Simulation summary

Crystal & Method & Remark & Barrier height from the adsorbed reactant to the transition state [eV] & E$_{TS}$ relative to the gas-phase reactant [eV] \\
\hline
step CH$_3$NCH$_2$* → CH$_3$N* + CH$_2$* on the θ phase of CuAl$_2$, (101) facet, Al/Cu-terminated & r²SCAN+rVV10//rev-vdW-DF2 & the same calculation in rev-vdW-DF2 missed its lab check & 1.51 & -0.27 \\